Computed values

| Crystal | Case | Method | Remark | Minimum Ru–Ru interatomic distance [Å] | min. Ru-to-Ta NN distance [Å] | Minimum Ta–Ta interatomic distance [Å] |
|---|---|---|---|---|---|---|
| amorphous Ru50Ta50 | melt-quenched | DFT-PBEsol | a learned potential made the glass | 2.50 | 2.33 | 2.57 |